Q: What does r2SCAN+rVV10 give for In2TeSe5 in P1, No. 1?
A: The density is 5.37 g/cm³, the energy above competing phases is 25 meV/atom and the cohesive energy is 3.07 eV/atom.

Q: What does r2SCAN give for RaMn2N2 in I-4m2?
A: The density is 7.44 g/cm³, the energy above competing phases is 179 meV/atom, the cohesive energy is 3.93 eV/atom and the states at Fermi level is 0.15 per eV per atom.

Q: What does r2SCAN give for Mg2ScSi2 in P-3m1, No. 164?
A: The density is 2.40 g/cm³, the energy above competing phases is 198 meV/atom, the cohesive energy is 3.63 eV/atom and the states at Fermi level is 0.38 per eV per atom.

Task: estimate the r2SCAN result for TiCeGe2 in P2_1/c, No. 14.
Answer: density 6.75 g/cm³, energy above competing phases 28 meV/atom, cohesive energy 4.87 eV/atom and states at Fermi level 0.71 per eV per atom

Measurements on BiVO4 (pucherite, Pbcn) find a density of 6.63 g/cm³ (calculated from unit cell, X-ray).
Task: estimate the r2SCAN result for BiVO4 in C2.
Answer: density 5.80 g/cm³, energy above competing phases 51 meV/atom and cohesive energy 5.12 eV/atom

Measurements on VO2 (P21/c) find a density of 4.68 g/cm³.
Q: What does r2SCAN+U give for VO2 in Pmn2_1, No. 31?
A: The density is 4.65 g/cm³ and the energy above competing phases is 8 meV/atom.

Task: estimate the r2SCAN result for Sc2Fe3Co in P4332.
Answer: density 6.05 g/cm³, energy above competing phases -18 meV/atom, cohesive energy 4.71 eV/atom and states at Fermi level 0.35 per eV per atom

Q: What does r2SCAN+U give for RuInNiLaO6 in P2_1, No. 4?
A: The density is 7.27 g/cm³ and the energy above competing phases is 73 meV/atom.

In the lab, LaN (Fm-3m) shows a cohesive energy of 289 kcal/mol, or 6.27 eV per atom (six-coordinate structure). In the lab, LaN (cubic, Fm-3m) shows a density of 6.73 g/cm³ (298 K).
Q: What does r2SCAN give for CsCl-type LaN?
A: The density is 8.00 g/cm³, the cohesive energy is 5.29 eV/atom and the states at Fermi level is 0.093 per eV per atom.

Q: What does r2SCAN give for IrLi4O4 in P2/c, No. 13?
A: The density is 5.30 g/cm³, the energy above competing phases is 121 meV/atom and the cohesive energy is 4.34 eV/atom.

Task: estimate the r2SCAN+U result for CoAgCaF6 in Pca2_1, No. 29.
Answer: density 4.57 g/cm³ and energy above competing phases 13 meV/atom

Q: What does r2SCAN give for ZrMgS3 in R-3, No. 148?
A: The density is 3.33 g/cm³, the energy above competing phases is 36 meV/atom and the cohesive energy is 4.96 eV/atom.

Task: estimate the r2SCAN result for AlCo3 in P4/mmm, No. 123.
Answer: density 7.45 g/cm³, energy above competing phases 16 meV/atom, cohesive energy 4.70 eV/atom and states at Fermi level 0.46 per eV per atom

Q: What does r2SCAN give for ZnCoZr3 in P4/mmm, No. 123?
A: The density is 7.02 g/cm³, the energy above competing phases is 15 meV/atom, the cohesive energy is 4.90 eV/atom and the states at Fermi level is 0.78 per eV per atom.

Q: What does r2SCAN+rVV10 give for In3F5 in Pm, No. 6?
A: The density is 5.37 g/cm³, the energy above competing phases is 6 meV/atom and the cohesive energy is 3.91 eV/atom.

Q: What does r2SCAN+rVV10 give for Nb4TiSe8 in P6_3/mmc, No. 194?
A: The density is 6.51 g/cm³, the energy above competing phases is -18 meV/atom, the cohesive energy is 5.25 eV/atom and the states at Fermi level is 0.38 per eV per atom.

Q: What does r2SCAN give for TaRuO5 in P2_1/c, No. 14?
A: The density is 7.57 g/cm³ and the cohesive energy is 6.10 eV/atom.

Task: estimate the r2SCAN result for AlZnN in P3m1, No. 156.
Answer: density 4.65 g/cm³, energy above competing phases 162 meV/atom, cohesive energy 4.21 eV/atom and states at Fermi level 0.16 per eV per atom

Q: What does r2SCAN+rVV10 give for ZnHfP in P4/nmm, No. 129?
A: The density is 8.70 g/cm³, the energy above competing phases is 219 meV/atom, the cohesive energy is 4.72 eV/atom and the states at Fermi level is 0.31 per eV per atom.

Task: estimate the PBEsol result for HfFeCoH3 in C2.
Answer: density 10.35 g/cm³, energy above competing phases 146 meV/atom and states at Fermi level 0.57 per eV per atom

Q: What does r2SCAN+U give for KMn4F12 in R-3?
A: The density is 3.25 g/cm³ and the energy above competing phases is -1 meV/atom.

Q: What does r2SCAN give for AgMgCa4Si2 in I4/mcm, No. 140?
A: The density is 2.97 g/cm³, the cohesive energy is 3.18 eV/atom and the states at Fermi level is 0.506 per eV per atom.

Task: estimate the r2SCAN result for RuWHf in P2_1/m, No. 11.
Answer: density 15.53 g/cm³, energy above competing phases 54 meV/atom, cohesive energy 7.40 eV/atom and states at Fermi level 0.25 per eV per atom

Q: What does r2SCAN give for Ru2ScSmSi2 in Pmn2_1, No. 31?
A: The density is 7.25 g/cm³, the energy above competing phases is 69 meV/atom and the states at Fermi level is 0.77 per eV per atom.